Simulation summary

orthorhombic InBiTe in Pnma, #62 was studied in r2SCAN with spin-orbit coupling, where its signed inversion gap at the r2SCAN level (positive if normal, negative if inverted) equals 0.31 eV.
Within r2SCAN with spin-orbit coupling, trigonal Bi$_{2}$Pb$_{2}$Po$_{2}$S$_{3}$ in P-3m1, #164 is found to have a signed inversion gap at the r2SCAN level (positive if normal, negative if inverted) of -0.58 eV.
Within r2SCAN with spin-orbit coupling, Cd5TeSe4 in I-4 is found to have a signed inversion gap at the r2SCAN level (positive if normal, negative if inverted) of 0.93 eV.
tetragonal MgCu$_{2}$GeTe$_{4}$ in I-42m, #121 was studied in r2SCAN with spin-orbit coupling, where its signed inversion gap at the r2SCAN level (positive if normal, negative if inverted) equals 0.26 eV.
Within r2SCAN with spin-orbit coupling, tetragonal In$_{2}$GeSe in I-42d, #122 is found to have a signed inversion gap at the r2SCAN level (positive if normal, negative if inverted) of 0.17 eV.
tetragonal CdHgSe$_{2}$ in P-4m2, #115 was studied in r2SCAN with spin-orbit coupling, where its signed inversion gap at the r2SCAN level (positive if normal, negative if inverted) equals 0.09 eV.
Within r2SCAN with spin-orbit coupling, AgHg2AlTe4 in I-42m is found to have a signed inversion gap at the r2SCAN level (positive if normal, negative if inverted) of 0.35 eV.
Within r2SCAN with spin-orbit coupling, orthorhombic PtHfSi in Pnma, #62 is found to have a signed inversion gap at the r2SCAN level (positive if normal, negative if inverted) of -2.21 eV.